Computed values

formula  case  method  remark  result
amorphous sp²-BN  reaction B-N + H2S → B-SH + H-N of one molecule with one B-N bond, attack at the B of one BN3 unit, 1.46 Å bond taken as typical, leaving N shared by 3 B at 121° and 129° to this bond  r2SCAN+rVV10  the glass is a bond-switching model  calculated gap of the cell at Γ (before the molecule comes) 2.60 eV; calculated gap of the cell at Γ (with the molecule beside it, before it reacts) 2.59 eV; calculated gap of the cell at Γ (at the transition state) 2.59 eV; calculated gap of the cell at Γ (in the product) 2.68 eV
amorphous In-Ga-Zn oxide (In:Ga:Zn = 1:4:1)  O atom (neighbours Ga at 1.92 Å (which has 6 O), Ga at 2.04 Å (5 O), In at 2.12 Å (6 O), In at 2.28 Å (6 O)), defect-free, quenched sample 8, 1 eV broadening, energy scale calibrated to ZnO's measured peak  r2SCAN with half a core hole  not checked against measurements; a learned potential made the glass  peak cross-section of the O K-edge absorption (1st of 2 peaks) 1.16 Mb; peak cross-section of the O K-edge absorption (2nd of 2 peaks) 1.29 Mb